Within PBEsol, Sc3YIn2Ga3N9 (P31m) (-2% uniaxial strain along [1-100]) is found to have a mean atomic volume of 11.2 Å³/atom.